First-principles data

At the r²SCAN level, Ti2IrNiCu2Al2 (space group P-4m2) shows a density of states N(E) averaged over approximately EF ± 0.4 eV of 0.538 states/eV per atom.

According to HISS, a Va_Ni[0] center (next to 5 Si and 3 Ti) in Ti2CoNi2Si4 (space group #156) (36-site supercell) has a density of states N(E) averaged over approximately EF ± 0.4 eV of 0.234 states/eV per atom.